Calculations on hcp Cu [P6_3/mmc] with DFT (r2SCAN) yield a near-Fermi-level density of states (DOS, window half-width ≈ 0.2 eV) of 0.309 states/eV per atom and an average Fermi velocity of 10.11 10⁵ m/s.
Calculations on L10 AuCu [P4/mmm] (under 6 GPa pressure) with MS2 yield a near-Fermi-level density of states (DOS, window half-width ≈ 0.2 eV) of 0.303 states/eV per atom and an average Fermi velocity of 10.78 10⁵ m/s.
With PW91, we obtain for delta-HfN a near-Fermi-level density of states (DOS, window half-width ≈ 0.2 eV) of 0.301 states/eV per atom and an average Fermi velocity of 10.99 10⁵ m/s.
With DFT (PBE), we obtain for Mn3InC [Pm-3m] a near-Fermi-level density of states (DOS, window half-width ≈ 0.2 eV) of 0.790 states/eV per atom, a spin polarization P close to the Fermi level of -25.94 % and a largest local spin magnetic moment μ_spin of 2.973 Bohr magnetons.
With WC, we obtain for an ultrathin sheet of VSnSe4 (uniaxial strain εyy = +1%, y in-plane and ⊥ shortest lattice vector) a near-Fermi-level density of states (DOS, window half-width ≈ 0.2 eV) of 0.462 states/eV per atom.
With DFT (PBE), we obtain for CdI2-type GeSe2 (at the lattice parameters of SnSe2) (remark: doubtful) a near-Fermi-level density of states (DOS, window half-width ≈ 0.2 eV) of 0.361 states/eV per atom.
With DFT (PBE), we obtain for Sr2MnFeO6 [P4/mmm] a near-Fermi-level density of states (DOS, window half-width ≈ 0.2 eV) of 0.208 states/eV per atom, a spin polarization P close to the Fermi level of 30.78 % and a largest local spin magnetic moment μ_spin of 2.915 Bohr magnetons.
With rev-vdW-DF2, we obtain for InScAsI [P-6m2] (remark: doubtful) a near-Fermi-level density of states (DOS, window half-width ≈ 0.2 eV) of 0.406 states/eV per atom.